Q: What does r2SCAN give for ScMgPdPt (space group P4mm)?
A: The mean Sc Bader volume is 10.1 Å³, the mean Mg Bader volume is 5.6 Å³, the mean Pd Bader volume is 24.9 Å³ and the mean Pt Bader volume is 26.6 Å³.

Q: What does r2SCAN+rVV10 give for TlCeTe$_2$ (space group R$\bar{3}$m, no. 166)?
A: The mean Tl Bader volume is 32.7 Å³, the mean Ce Bader volume is 23.1 Å³ and the mean Te Bader volume is 45.5 Å³.

Task: estimate the r2SCAN result for Sr$_2$AlH$_7$ (space group C2/c, no. 15).
Answer: mean Sr Bader volume 18.6 Å³, mean Al Bader volume 4.4 Å³ and mean H Bader volume 11.1 Å³

Q: What does r2SCAN give for KRhUS3 (space group Cmcm)?
A: The mean K Bader volume is 20.7 Å³, the mean Rh Bader volume is 18.1 Å³, the mean U Bader volume is 18.2 Å³ and the mean S Bader volume is 26.8 Å³.

Q: What does r2SCAN+U give for FeScTeO$_6$ (space group P4$_2$nm, no. 102)?
A: The mean Fe Bader volume is 7.8 Å³, the mean Sc Bader volume is 8.3 Å³, the mean Te Bader volume is 8.5 Å³ and the mean O Bader volume is 12.9 Å³.

Task: estimate the r2SCAN result for CaMgAgIn (space group F$\bar{4}$3m, no. 216).
Answer: mean Ca Bader volume 14.0 Å³, mean Mg Bader volume 8.2 Å³, mean Ag Bader volume 31.9 Å³ and mean In Bader volume 38.2 Å³

Q: What does r2SCAN give for V2CrNi6 (space group C2/m)?
A: The mean V Bader volume is 9.4 Å³, the mean Cr Bader volume is 10.5 Å³ and the mean Ni Bader volume is 11.9 Å³.

Q: What does r2SCAN+rVV10 give for SrP$_4$ (space group P2$_1$/c, no. 14)?
A: The mean Sr Bader volume is 20.4 Å³ and the mean P Bader volume is 26.2 Å³.

Task: estimate the r2SCAN result for Sc$_2$MnGe$_2$ (space group P4/mbm, no. 127).
Answer: mean Sc Bader volume 11.8 Å³, mean Mn Bader volume 18.5 Å³ and mean Ge Bader volume 24.4 Å³

Q: What does r2SCAN give for Pb$_2$HoAl$_3$O$_8$ (space group Pn$\bar{3}$m, no. 224)?
A: The mean Pb Bader volume is 24.8 Å³, the mean Ho Bader volume is 13.5 Å³, the mean Al Bader volume is 3.5 Å³ and the mean O Bader volume is 17.0 Å³.

Task: estimate the r2SCAN result for Sc$_3$Hf$_5$P$_8$ (space group R$\bar{3}$m, no. 166).
Answer: mean Sc Bader volume 10.4 Å³, mean Hf Bader volume 13.2 Å³ and mean P Bader volume 24.0 Å³

Q: What does r2SCAN give for Mg5Ag4Zn2 (space group P-1)?
A: The mean Mg Bader volume is 6.8 Å³, the mean Ag Bader volume is 29.6 Å³ and the mean Zn Bader volume is 21.3 Å³.

Task: estimate the r2SCAN result for KTbMo$_2$O$_8$ (space group Pbcn, no. 60).
Answer: mean K Bader volume 20.6 Å³, mean Tb Bader volume 13.3 Å³, mean Mo Bader volume 10.0 Å³ and mean O Bader volume 15.8 Å³

Task: estimate the r2SCAN+U result for CaCu3Fe2Sb2O12 (space group Pn-3).
Answer: mean Ca Bader volume 11.2 Å³, mean Cu Bader volume 9.8 Å³, mean Fe Bader volume 7.4 Å³, mean Sb Bader volume 8.7 Å³ and mean O Bader volume 11.6 Å³

Q: What does r2SCAN give for Sc5Sn2Si2 (space group Cmce)?
A: The mean Sc Bader volume is 12.3 Å³, the mean Sn Bader volume is 37.3 Å³ and the mean Si Bader volume is 28.5 Å³.

Task: estimate the r2SCAN result for Na$_3$Pb$_2$NbS$_6$ (space group C2/m, no. 12).
Answer: mean Na Bader volume 9.6 Å³, mean Pb Bader volume 23.4 Å³, mean Nb Bader volume 12.5 Å³ and mean S Bader volume 31.0 Å³

Task: estimate the r2SCAN result for CrRh (space group Cmmm, no. 65).
Answer: mean Cr Bader volume 10.1 Å³ and mean Rh Bader volume 16.9 Å³

Q: What does r2SCAN+rVV10 give for C$_{13}$H$_{12}$Cl$_2$FeN$_3$O$_3$ (space group P$\bar{1}$, no. 2)?
A: The mean N Bader volume is 12.5 Å³, the mean H Bader volume is 6.0 Å³, the mean Fe Bader volume is 8.7 Å³, the mean C Bader volume is 9.4 Å³, the mean O Bader volume is 15.5 Å³ and the mean Cl Bader volume is 33.9 Å³.

Task: estimate the r2SCAN+U result for Rb2SrPuO4 (space group P2/m).
Answer: mean Rb Bader volume 24.6 Å³, mean Sr Bader volume 17.0 Å³, mean Pu Bader volume 17.0 Å³ and mean O Bader volume 16.3 Å³

Q: What does r2SCAN give for YNb$_2$O$_6$ (space group C2/m, no. 12)?
A: The mean Y Bader volume is 12.9 Å³, the mean Nb Bader volume is 10.1 Å³ and the mean O Bader volume is 14.9 Å³.

Q: What does r2SCAN+rVV10 give for C$_{16}$H$_{16}$O$_2$S (space group P$\bar{1}$, no. 2)?
A: The mean C Bader volume is 10.1 Å³, the mean H Bader volume is 6.2 Å³, the mean O Bader volume is 16.8 Å³ and the mean S Bader volume is 22.8 Å³.

Q: What does r2SCAN give for RbInW$_2$O$_8$ (space group P$\bar{3}$m1, no. 164)?
A: The mean Rb Bader volume is 26.1 Å³, the mean In Bader volume is 11.3 Å³, the mean W Bader volume is 12.2 Å³ and the mean O Bader volume is 19.1 Å³.

Q: What does r2SCAN give for RbCuS$_4$ (space group P2$_1$2$_1$2$_1$, no. 19)?
A: The mean Rb Bader volume is 28.2 Å³, the mean Cu Bader volume is 14.1 Å³ and the mean S Bader volume is 26.2 Å³.

Q: What does r2SCAN+rVV10 give for NH4CH2NS2 (space group Cc)?
A: The mean C Bader volume is 8.6 Å³, the mean H Bader volume is 3.1 Å³, the mean N Bader volume is 16.3 Å³ and the mean S Bader volume is 31.1 Å³.